First-principles data

With r²SCAN, we obtain for Sn4Ir (space group I4_1/acd) a formation energy per atom of -0.1 eV atom⁻¹.

Calculations on Hg4Mg2PuCe (space group R-3m) with r²SCAN yield a DOS at E_F with SOC of 0.67 per eV per atom.

Calculations on Cu4Pd4Fe (space group I4/mmm) with r²SCAN yield a reflectance at 450 nm of 61 %, a reflectance at 550 nm of 65 %, a reflectance at 633 nm of 67 % and a reflectance at 650 nm of 67 %.

Calculations on InBeNaCl4 (space group P2_1/m) with r2SCAN+rVV10 yield a calculated energy gap of 3.9 eV.

Calculations on AlAuEr (space group Pnma) with r²SCAN (remark: metallic, and in good metals electrons carry most of the heat) yield a Pugh's ratio B/G of 2.10, a speed of sound (longitudinal) of 4.04 km/s, a speed of sound (transverse waves) of 2.18 km/s, a Debye-averaged speed of sound of 2.44 km/s, a Θ_D of 266 K and an amorphous limit of the lattice thermal conductivity of 0.63 W m⁻¹ K⁻¹.

Calculations on NiRbAsBr6 (space group P312) with r2SCAN+U+rVV10 yield a Ni–Br nearest-neighbor distance of 2.56 angstrom, an As–Br nearest-neighbor distance of 2.65 angstrom and a Rb–Br nearest-neighbor distance of 3.37 angstrom.

With r²SCAN, we obtain for Ta2YK3O8 (space group P-3m1) a m_e* in the ab plane of 0.50 m₀ and a c-axis electron effective mass of 0.67 m₀.

Calculations on NpPtMgO6 (space group P-31c) with r²SCAN yield a m_h* (ab plane) of 22 m₀.

With r²SCAN, we obtain for BiAg2Sc (space group P4/mmm) a 6p-projected electron count per Bi site in the occupied bands of 3.8 and a centre of gravity of the occupied Bi 6p states with respect to the Fermi energy of -3.28 eV.

With r2SCAN+rVV10, we obtain for Ca4Bi2N (space group I4/mmm) a volume-normalised absorption cross-section of a small spherical particle in water over 400–700 nm of 2.0 μm²/μm³ and a volume-normalised absorption cross-section of a small spherical particle in water over 700–1350 nm of 17 μm²/μm³.

With r²SCAN, we obtain for the Mössbauer signal from 119Sn nuclei in perovskite manganese metastannate (space group Pnma) a Sn isomer shift δ (vs. CaSnO3 or SnO2) of 0.11 mm/s, a QS(Sn) of -0.42 mm/s, a zz component of the Sn electric-field-gradient tensor in its principal axis system of 4.99 ×10²¹ V/m² and a η of the EFG at Sn of 0.22.

Calculations on VFe2Pd6 (space group C2/m) with r²SCAN yield a zz component of the V electric-field-gradient tensor in its principal axis system of -1.20 ×10²¹ V/m², a η of the EFG at V of 0.18, a magnitude of C_Q(V) of 1.51 MHz, a max. NQR freq. (V) of 0.323 MHz, a zz component of the Fe electric-field-gradient tensor in its principal axis system of -0.84 ×10²¹ V/m² and a η of the EFG at Fe of 0.78.

Calculations on Au7Cu5 (space group C2/m) with r²SCAN yield a formation energy per atom of 0.0 eV atom⁻¹.

With r²SCAN, we obtain for Ga3Co13 (space group Amm2) an average QTAIM atomic volume of Co of 11.2 Å3 and an average QTAIM atomic volume of Ga of 11.8 Å3.

Calculations on FeVTa (space group Imma) with r²SCAN yield an elastic stiffness constant C44 of 87.0 GPa, an elastic stiffness constant C55 of 95.6 GPa and an elastic stiffness constant C66 of 81.4 GPa.

With r2SCAN+rVV10, we obtain for FrLa2CuS4 (space group Cmcm) an electron effective mass m* of 0.76 m₀.